| Compound | Symmetry | Case | Theory | Computed bandgap energy [eV] |
|---|---|---|---|---|
| (100) RhIrBaP2 surface | I-4m2, no. 119 | t_film = 5.9 Å | DFT-HSE06 | 0.0 |